According to GGA-PBE, tetragonal PdFe2Ru (P4/mmm, no. 123) ((001) plane strained biaxially by -1.6%) (remark: doubtful) has a volume of 13.5 Å³/atom.